crystal; space group; system; method; remark; surface formation energy [J/m²]; experiment
Ti2IrGa3; P63/mmc; (10-10) surface; r2SCAN; -; 1.36; -
rhombohedral TaNb2Be9; R-3m; (01-12) surface; r2SCAN; -; 2.71; -
marcasite FeS2; Pnnm; (010) surface, no spin; r2SCAN; -; 1.39; -
Mg3NiRh2; Cmmm; (110) surface; r2SCAN; -; 1.72; -
tetragonal CoAl5; I4/mcm; (3 1 0) surface, no spin; r2SCAN; -; 1.43; -
tetragonal Hf2Si; I4/mcm; (1 0 3) surface; LDA; -; 2.66; -
rhombohedral Nb2VC2; R-3m; (0001) surface; r2SCAN; -; 2.43; -
trigonal SrCdSbH; P3m1; (0001) surface; r2SCAN+rVV10; -; 0.69; -
rock-salt HfC; Fm-3m; (100) surface; r2SCAN; -; 1.86; HfC (phase not stated): mean surface energy 1.825 J/m² (1773 K, multiphase equilibrium)
thortveitite-type Sc2Ge2O7; -; (2 0 -1) surface; r2SCAN; -; 1.10; -
cubic ordered InSb0.75As0.25; P-43m; (1 1 0) surface; r2SCAN+rVV10; -; 0.57; -
La3Ni4P4O2; I4/mmm; (001) surface, no spin; PBEsol; perhaps lowered by a distortion; 1.31; -
orthorhombic Zr3GaO; Cmcm; (1 3 0) surface; LDA; -; 1.77; -
tetragonal Mg2AuInTe4; I-42m; (2 1 1) surface; r2SCAN+rVV10; -; 0.45; -
orthorhombic Ni3In6Pb; Pmmn; (0 1 3) surface, no spin; r2SCAN; -; 0.73; -
trigonal CdAs2O6; P-31m; (2-1-12) surface; r2SCAN; -; 1.01; -
rhombohedral TmBiO3; R3c; (11-20) surface; r2SCAN; perhaps lowered by a distortion; 0.98; -
inverse spinel NiFe2O4; Imma; (013) surface; r2SCAN+U; -; 1.61; -
orthorhombic Ag7CdCr8Hf8S32; Fmm2; (1 1 0) surface; r2SCAN; -; 0.59; -
orthorhombic ZrVW; Imma; (0 1 0) surface; r2SCAN; -; 2.56; -
orthorhombic Hf4O; Cmce; (1 1 1) surface; r2SCAN+rVV10; -; 2.47; -
tetragonal Ag2HgSnTe4; I-4; (1 2 3) surface; r2SCAN+rVV10; -; 0.42; -
monoclinic SmSb3Se6; P21/m; (1 0 0) surface; r2SCAN+rVV10; -; 0.28; -
antiperovskite Y3SnC; -; (3 1 0) surface; r2SCAN+rVV10; -; 1.50; -